Computed values

[hybrid DFT (HSE06)] V_Si near the SiO2/4H-SiC(11-20) interface, 5.3 Å into the 4H-SiC from interface 1, at a site bonded to 4 C (remark: one site in one model; the defect moves or rebonds away from this site; this method missed its lab check): isotropic C-13 hyperfine coupling of the atom with the most spin (charge state 0) = 61.3 MHz